{"compound": "the reaction Cu(CH3)* + H* → Cu* + CH4* on Al-terminated θ-CuAl2(001)", "method": "harmonic transition-state theory on optB88-vdW//rev-vdW-DF2", "remark": "the same calculation in rev-vdW-DF2 missed its lab check on barriers; the saddle is only one stage's, and another may be higher; a lower minimum lies just before the saddle; DFT didn't follow the whole path", "log10(kf/s⁻¹) at 200 °C, per site at unit coverages": 3.6, "log10(kf/s⁻¹) at 300 °C, per site at unit coverages": 5.2, "log10(kf/s⁻¹) at 400 °C, per site at unit coverages": 6.3}
{"compound": "AlN", "space_group": "P63mc", "system": "Ga on Al's site at the threading edge (a-type) dislocation, Burgers vector 1/3⟨11-20⟩, line along [0001], glide plane (1-100), core structure: 4 ring, one defect per 10.0 Å of line", "method": "HSE06 on r²SCAN geometries", "remark": "not checked against measurements", "most stable charge state at the dislocation core with the Fermi level at mid-gap [e]": 0.00, "lowest-formation-energy charge state in the bulk crystal, EF at midgap [e]": 0.00, "ε(0/-1) − E_VBM,bulk at the core [eV]": 3.50}
{"compound": "clean Ge(001)-(2×1)", "system": "reaction H2O(g) → OH* + H* (dissociative adsorption) at neighbouring atoms of two dimers in one row (bare Ge and bare Ge), 2.56 nm² surface cell", "method": "HSE06-D3(BJ)//r²SCAN+rVV10", "remark": "not checked against measurements", "pre-reaction adsorption energy, negative when bound [eV]": -0.57, "reaction energy from separated reactants to product [eV]": -0.88}
{"compound": "Ga_Ru in RuSi(110) (CsCl type, Ru/Si termination, depth 4.2 Å)", "method": "BEEF-vdW on rescaled rev-vdW-DF2 geometries", "remark": "the same calculation in rev-vdW-DF2 missed its lab check on pure metals", "formation energy of substitutional Ga at the Ru site relative to GaH3(g) − 3/2 H2(g) and Ru(s) [eV]": 1.94}
{"compound": "amorphous indium gallium zinc oxide with an atomic ratio of In:Ga:Zn = 1:1:4", "system": "O atom (bonded to 1 Ga and 3 Zn; 3.57 Å from the defect) at an O vacancy (charge +2; the missing O was bonded to 1 Ga and 3 Zn; nearest metals Zn at 1.8 Å, Zn at 2.3 Å, Zn at 2.3 Å, Ga at 2.3 Å and Ga at 3.2 Å)", "method": "DFT (r2SCAN)", "remark": "such values missed their lab check; a learned potential made the glass; includes a lasting rearrangement of the glass", "oxygen-17 quadrupolar coupling C_Q [MHz]": 1.12, "η (EFG)": 0.83}
{"compound": "monoclinic ZrO2", "space_group": "P21/c", "system": "Al on Zr's site, net spin 1 μB at charge 0 and 0 μB at charge -1", "method": "DFT (r2SCAN)", "remark": "the same atoms are lower as another defect; the host also self-traps holes; such energies were too low in their lab check", "Franck-Condon photoionization energy for hole release from charge 0 [eV]": 1.36}
{"compound": "O-vacancy defect in a-In-Ga-Zn-O of metal composition In:Ga:Zn = 2:1:3 (atomic)", "system": "162-atom supercell, sample 1", "method": "DFT (r2SCAN)", "remark": "a learned potential made the glass; not checked against measurements", "mean energy over all O sites relative to the most stable form found, charge +2, each only locally relaxed [eV]": 1.89, "standard deviation of the energy over all oxygen sites, charge +2, each only locally relaxed [eV]": 0.72}
{"compound": "vacant O site in amorphous In–Ga oxide (In:Ga = 1:2)", "system": "180-atom supercell, sample 2", "method": "HSE06 (relaxed in HSE06) + transition-state theory with r²SCAN prefactors", "remark": "a learned potential made the glass; not checked against measurements; corrected for the glass's own relaxation", "log10 diffusion coefficient (cm²/s) of the defect with charge +2 at T = 100 °C": -22.7, "log10 diffusion coefficient (cm²/s) of the defect with charge +2 at T = 200 °C": -18.1, "log10 diffusion coefficient (cm²/s) of the defect with charge +2 at T = 300 °C": -15.2, "log10 diffusion coefficient (cm²/s) of the defect with charge +2 at T = 400 °C": -13.1}
{"compound": "the gas-phase reaction [Hf(OH)4]2 → 2 Hf(OH)4", "method": "ωB97M(2)//PBE0-D3(BJ)", "remark": "not checked against measurements", "ΔH_diss at 298 K [kJ/mol]": 155.4}
{"compound": "gas-phase ion-pair formation e⁻ + SnMe3 → SnMe2⁺ + CH3⁻ + e⁻", "method": "B2GP-PLYP-D3(BJ)//ωB97X-D3(BJ)", "remark": "not checked against measurements", "thermodynamic threshold energy at 0 K [eV]": 9.29}
{"compound": "splitting of surface-bound C2H6 into 2 surface-bound CH3 fragments on silicon-terminated NbSi2(10-12)", "method": "RPBE//rev-vdW-DF2", "remark": "not checked against measurements", "reaction energy with each species adsorbed separately [eV]": -0.25}
{"compound": "added fluorine atom in amorphous Ta2N", "system": "averaged over cells, tunneling neglected", "method": "r²SCAN + harmonic transition-state theory", "remark": "not checked against measurements; a cell of the glass isn't fully settled; a most stable site has a host atom moved to another place, and a lower one may have been missed; for H in metallic glasses such barriers are mostly above the measured ones; a learned potential made the glass; may be off by several orders of magnitude", "log10 diffusivity (m²/s, 25 °C)": -54.4, "log10 diffusivity (m²/s, 100 °C)": -44.9, "log10 diffusivity (m²/s, 400 °C)": -27.9}
{"compound": "(0001) face of ruthenium with 25% of its hcp hollows filled by oxygen in a 2×2 superstructure", "system": "F atom (in C4F5; bonded to C; F-C 1.31 Å) of reacted hexafluorobutadiene (split into F (on Ru) and C4F5 (on O and Ru)), surface concentration Γ = 0.99 nm⁻²", "method": "r²SCAN ΔSCF on r²SCAN+rVV10 geometries", "remark": "not checked against measurements; other products may be lower", "ΔEB(F 1s) vs. C4F6(g) (F bound to C, 1.31 Å from its heavy neighbor) after adding the work function Φ of the adsorbate-free surface [eV]": -2.88, "initial-state part of the F 1s shift (relative to F bonded to C in gaseous C4F6, 1.31 Å from its heavy neighbour, after adding the adsorbate-free surface's work function) [eV]": -0.40, "final-state (screening) part of the F 1s shift (relative to F bonded to C in gaseous C4F6, 1.31 Å from its heavy neighbour, after adding the adsorbate-free surface's work function) [eV]": -2.48}
{"compound": "SiO2 glass of ordinary density modelled by the bond-switching method", "system": "one He atom, lowest-energy site in one cell, centered 2.93 Å from the nearest atom of the pristine glass, shortest contact He–O 2.94 Å", "method": "PBE0-D3(BJ) on r²SCAN+rVV10 geometries", "remark": "not checked against measurements; the glass is a bond-switching model", "incorporation energy E_inc (free-gas reference, negative means bound) [eV]": -0.04}
{"compound": "beta-Ga2O3", "space_group": "C2/m", "system": "Al on Ga's site next to interstitial O, in its lowest form at each charge", "method": "DD-r²SCAN", "remark": "not checked against measurements", "lowest of the three principal elastic dipole components, charge -2, Fermi level pinned to the VBM (positive = lattice dilation) [eV]": -7.0, "second-largest principal value of the elastic dipole tensor Pij at q = -2 with the Fermi level at the valence band edge (positive sign for expansion) [eV]": 14.1, "largest principal elastic dipole component, q = -2, Fermi level referenced to and set at the VBM (positive sign for lattice dilation) [eV]": 19.5}
{"compound": "titanium-doped Hf0.5Zr0.5O2 in the polar Pca2_1 phase, Ti on 6.25% of cation sites", "system": "uniform switching with polar-spacer interchange, (111) film, ε_biax = +2%, one quasirandom Hf15Zr15Ti2O64 cell", "method": "r²SCAN+rVV10", "mean anion displacement relative to the cations [angstrom]": 0.489, "anion effective charge Z_eff averaged over its displacement [e]": -1.94}
{"compound": "am-InGaZnO4", "system": "O atom (neighbours Zn at 2.02 Å (which has 3 O), Zn at 2.03 Å (4 O), In at 2.16 Å (6 O), In at 2.17 Å (6 O); 2.52 Å from the defect) at an O vacancy (charge 0; the missing O was bonded to 1 Ga and 2 Zn; nearest metals Ga at 1.5 Å, Zn at 1.5 Å, Zn at 2.2 Å, Ga at 3.2 Å and Ga at 3.6 Å), broadened by 1 eV, energy scale aligned to the experimental peak of ZnO", "method": "LAK with a full core hole on r²SCAN geometries", "remark": "not checked against measurements; a learned potential made the glass", "cross section at the 1st of 2 maxima in the O K-edge NEXAFS spectrum [Mb]": 1.08, "σ_peak (O K-edge, 2nd of 2 peaks) [Mb]": 0.71}
{"compound": "vacancy-compensated Sr-doped Pca2₁ ZrO2, Sr on 3.12% of cation sites and vacancies on 1.56% of O sites", "system": "one Zr31SrO63 quasi-random supercell as a single-domain (111) film, equibiaxial strain of -2%, Voigt axes set with 1 on the long axis and 3 on the polarization vector counted from the fluorite structure", "method": "r²SCAN+rVV10", "remark": "not checked against measurements", "clamped-film piezoelectric coefficient d33,f along the film normal [pm/V]": -4.67}
{"compound": "As–Te pair (neutral atoms, isolated)", "system": "lowest electronic state found, unrestricted calculation", "method": "scalar-relativistic Hartree-Fock", "remark": "unlike r2SCAN's", "net unpaired electron count at an internuclear distance of 0.7 Å": 1}
{"compound": "Mo at the Rh(111)/α-Al2O3(0001) coincidence interface with Al-terminated α-Al2O3", "system": "Γ = 1/0.75 atoms/nm², 3:1 interface supercell, twisted by 30°, Al2O3 lattice strained -2.2% and -2.2%", "method": "DFT (PBEsol)", "remark": "not checked against measurements; an idealized interface, with no sites tried inside the Al2O3; the cell's two interfaces act on each other across the thin layer", "minimum segregation energy over all sites, relative to a substitutional site in bulk Rh (negative if bound) [eV]": -0.30}
{"compound": "surface reaction Ta(NH2)Cl3(ads) + H(ads) → Ta(NH2)Cl2(ads) + HCl(ads) on N-terminated ε-TaN(10-11)", "method": "harmonic transition-state theory on rev-vdW-DF2", "remark": "this method missed its lab check on barriers; the saddle is mainly another motion than the bond's breaking; a reactant or product has no intact minimum", "log10(kf/s⁻¹) at 200 °C, per site at unit coverages": -19.7, "log10(kf/s⁻¹) at 300 °C, per site at unit coverages": -14.1, "log10(kf/s⁻¹) at 400 °C, per site at unit coverages": -10.0}
{"compound": "zinc(II) oxide", "space_group": "P6_3mc, #186", "system": "Ca substituting for Zn at a prismatic stacking fault (PSF) on (11-20), displacement vector 1/2[1-101], charge state 0", "method": "DFT (r2SCAN)", "remark": "not checked against measurements", "ΔE_seg (site adjacent to the fault plane, nearest position, negative = segregation favored) [eV]": -0.158}
{"compound": "the reaction CNH2* → NH2* + C* on Mo(111)", "method": "optB88-vdW//rev-vdW-DF2", "remark": "not checked against measurements", "reaction energy with each species adsorbed separately [eV]": -0.64}
{"compound": "SiCl3F* → SiCl2F* + Cl* on Co/Si-terminated CoSi(100)", "method": "harmonic transition-state theory on r²SCAN+rVV10//rev-vdW-DF2", "remark": "the same calculation in rev-vdW-DF2 missed its lab check on barriers; DFT didn't follow the whole path; the slab's lower magnetic state isn't used", "base-10 logarithm of the forward reaction rate constant in s⁻¹ at 200 °C": 8.7, "base-10 logarithm of the forward reaction rate constant in s⁻¹ at 300 °C": 9.3, "base-10 logarithm of the forward reaction rate constant in s⁻¹ at 400 °C": 9.7, "log10 of the reverse rate constant in s⁻¹ at 300 °C, per site at unit coverages": -0.7, "log10 of the reaction probability per gas-surface collision at 300 °C": -1.4}